First-principles data

Within PBEsol on r2SCAN geometries, vacancy-mediated migration of scandium in Ta (No. 229) (on Ta's site, paired with a vacancy of Ta) (remark: the same calculation in r2SCAN missed its lab check on differences between solutes) is found to have an activation energy of diffusion with equilibrium vacancies of 3.54 eV and an activation energy of diffusion at a fixed vacancy concentration of 0.26 eV.
Within ωB97M-V/SMD//B3LYP-D4, the intermediate in the aqueous cleavage of the Si-H bond of Si(SiH3)F2-H (a cluster model of silicon) by water (helped by H3PO4) (3 further explicit waters, etchant at 1 mol/L, associative path; at this point: adduct) is found to have a Si-H Wiberg bond order (bond to the leaving group) of 0.86, an intrinsic atomic orbital charge on the central Si of 1.31 e, an intrinsic atomic orbital charge on the leaving H of -0.21 e and a Si-O Wiberg bond order (new bond) of 0.65.